DFT-PBE gives the neutral point defect Va_Ta (site 3 of 3) in Ta3VO10 (space group No. 38) (28-atom supercell) a mean radial displacement of the defect's first coordination shell (positive outward) of -0.005 angstrom and a largest atomic shift in the host crystal of 0.270 angstrom. DFT-PBEsol gives the neutral point defect Vac_Cd in wurtzite CdS (space group No. 186) (36-atom supercell) (remark: doubtful: the moment doesn't fit the electron count, so bands are partly filled on this k-mesh) a total spin moment per cell of 0.501 μB and a largest single-site spin moment (m_max) of 0.062 μB. r²SCAN+D3(BJ) gives a two-dimensional (2D) nanosheet of WMoS3Se (space group No. 8) (2 layers thick) a mean distance to the closest neighbouring atom of 2.421 angstrom, a thickness t measured between outermost atomic centres of 9.591 angstrom and an average interlayer distance d of 6.325 angstrom. r²SCAN+D3(BJ)-ATM predicts that the (001) surface of AuBe (space group P213) (11.6 Å film) has a mean density of states in a window of roughly ±0.2 eV centred on E_F of 0.197 states/eV per atom. DFT-r2SCAN gives rock-salt BaO a direction-averaged hole mass m_h (harmonic mean) of 1.056 m₀. DFT-PBEsol predicts that a (1 1 0)-oriented surface of tetrataenite (NiFe) (7.1-Å-thick slab) has a mean density of states in a window of roughly ±0.2 eV centred on E_F of 1.086 states/eV per atom and a largest single-site spin moment (m_max) of 2.983 μB. rev-vdW-DF2 predicts that a sheet of In2SeS (space group Pm) (2 layers) has a calculated energy band gap of 1.11 eV. BLYP predicts that Re2Mo2S5Se3 (space group Pm) (remark: doubtful: it includes the strain energy of another functional's geometry) has an E_form of -0.38 eV atom⁻¹.